Simulation summary

r2SCAN meta-GGA run on LaRh₂Ga₃ in No. 63 finished: per-atom electron population of the occupied La(5d) states = 2.1, band center ε_5d − E_F of occupied La states = -2.42 eV, per-atom electron population of the occupied La(4f) states = 0.2, band center ε_4f − E_F of occupied La states = -1.71 eV, per-atom electron population of the occupied Rh(4d) states = 8.3, band center ε_4d − E_F of occupied Rh states = -2.71 eV
r2SCAN meta-GGA run on NaAuO₂ in No. 63 finished: per-atom electron population of the occupied Au(5d) states = 8.8, barycentre of the filled part of the Au 5d band referenced to the valence band edge E_v = -4.31 eV, per-atom electron population of the occupied O(2p) states = 5.0, barycentre of the filled part of the O 2p band referenced to the valence band edge E_v = -3.13 eV
r2SCAN meta-GGA run on Y₁₂Ni₅Ga in No. 71 finished: per-atom electron population of the occupied Y(4d) states = 2.1, band center ε_4d − E_F of occupied Y states = -1.51 eV, per-atom electron population of the occupied Ni(3d) states = 8.9, band center ε_3d − E_F of occupied Ni states = -2.04 eV, per-atom electron population of the occupied Ga(4s) states = 1.2, band center ε_4s − E_F of occupied Ga states = -6.00 eV
r2SCAN meta-GGA run on YSc₂GaC in No. 123 finished: per-atom electron population of the occupied Y(4d) states = 2.0, per-atom electron population of the occupied Sc(3d) states = 1.7, band center ε_3d − E_F of occupied Sc states = -1.77 eV, per-atom electron population of the occupied Ga(4s) states = 1.3, band center ε_4s − E_F of occupied Ga states = -5.85 eV, per-atom electron population of the occupied Ga(4p) states = 2.8